Computed values

Q: What does DFT-r2SCAN give for an In atom (bonded to 5 O; to 6 O without the defect; 2.52 Å from the defect) at an O vacancy (charge +2; the missing O was bonded to 2 In, 1 Ga and 1 Zn; nearest metals Zn at 2.2 Å, In at 2.5 Å, In at 2.6 Å, Ga at 3.0 Å and Ga at 3.3 Å) in a-InGaZnO4 at a low density of 5.53 g/cm³ (remark: not checked against measurements; a learned potential made the glass; includes a lasting rearrangement of the glass; without the cell's charged background, about 0.2 eV higher per unit of positive charge; with the core hole its sign may differ)?
A: The initial-state contribution to the In 1s binding energy shift from the average over In atoms in the defect-free film is 0.28 eV and the initial-state indium 1s core-electron binding energy minus that of the same atom without the defect is 0.11 eV.